First-principles data

Calculations on Fe3Cr on amorphous HfO2 with DFT (r2SCAN) (remark: a learned potential made the glass) yield a metal work function after separation from the dielectric of 4.098 eV and an unrelaxed work of separation of 2.245 J m-2. With r2SCAN+rVV10 with HSE06 band edges, we obtain for I-42d AgGaSe2(101) on F-43m SiC(110) a band offset VBM(film) − VBM(substrate) of 0.44 eV and a band offset CBM(film) − CBM(substrate) of -0.40 eV. With r2SCAN+rVV10 with HSE06 band edges, we obtain for a cubic GaN(110)/BaHI(001) heterostructure a band offset VBM(film) − VBM(substrate) of -0.15 eV and a band offset CBM(film) − CBM(substrate) of -0.64 eV. Calculations on amorphous Si0.7Sc0.3O1.85 on 4H-SiC with DFT (r2SCAN) (remark: a learned potential made the glass) yield a density of the insulating layer of 2.528 g/cc and an insulator's high-frequency relative permittivity ε$_∞$ of 2.528. Calculations on Ni(111) on a rock salt-structured NbN(110) substrate with r2SCAN+rVV10 yield an interfacial distance of 2.09 Å. With r2SCAN+rVV10, we obtain for I4/mmm TaNi2(110) on Fm-3m LaMg3(111) a work of separation per unit area of 2.80 J m-2, a smallest cross-interface atomic separation of 2.48 Å and a ΔΦ (film relative to the substrate) of 1.47 eV. Calculations on the Ba$_3$Co/a-HfO$_2$ interface with DFT (r2SCAN) (remark: a learned potential made the glass; this method failed a lab check: effective work function on HfO₂) yield an effective work function (EWF) of 3.285 eV. With r2SCAN+rVV10, we obtain for Ti$_2$GaN(0001)/Ti$_3$O(0001) a work of separation per unit area of 4.77 J m-2, a smallest cross-interface atomic separation of 2.95 Å and a ΔΦ (film relative to the substrate) of 0.16 eV. Calculations on Bi(0001) on AlN(10−10) (wurtzite structure) with r2SCAN+rVV10 (remark: this method failed its lab check) yield an interface separation energy of 0.59 J m-2, a work of adhesion (capped at twice the metal surface energy) of 0.59 J m-2 and a Young's contact angle of 25 °. With r2SCAN+rVV10 with HSE06 band edges, we obtain for an InGaO$_3$(11$\bar{2}$0)/AlAs(110) heterostructure a band offset VBM(film) − VBM(substrate) of -2.78 eV and a band offset CBM(film) − CBM(substrate) of -1.47 eV. With r2SCAN+rVV10 with HSE06 band edges, we obtain for the HoTe(100)/Ga$_2$Te$_5$(121) interface (remark: this method failed a lab check: a barrier's change between two metals on one substrate; 4f levels left out) an electron barrier height of 0.51 eV and a hole barrier height of 0.99 eV. With DFT (r2SCAN), we obtain for the PtTe$_2$–ZnO(10$\bar{1}$0) interface an interface energy per unit area of 1.42 J m-2.